Computed values

crystal & symmetry & case & theory & remark & surface energy [J/m²] \\
\hline
Rb3Rh3Sn4O14 & P1 & (100) facet & r²SCAN & may be polar & 0.85 \\
BaYO2 & R-3m & (11-23) facet & r2SCAN+rVV10 & - & 0.85 \\
Ca3Dy2O6 & C2/m & (021) facet & r²SCAN & - & 0.99 \\
Y2Zn & Pnma & (111) facet & r²SCAN & - & 1.28 \\
PbGe2O6 & P-31m & (11-22) facet & r²SCAN & - & 1.29 \\
Sc6Ta5Re3N16 & Amm2 & (100) facet & PBEsol & - & 2.53 \\
Hf3Zr9O4 & R32 & (11-26) surface & r²SCAN & - & 1.84 \\
Ca4Ga6O12(O2) & Fmm2 & (100) surface & r²SCAN & perhaps lowered by a distortion & 1.11 \\